First-principles data

PET-MAD-S 1.6 (machine-learned potential) gives SnGeSi12 (R3m) ((0001) biaxial strain, ε = +0.75%) a volume of 21.5 Å³ per atom. LDA gives Ge2SbInS5 (P3m1) a volume of 20.5 Å³ per atom.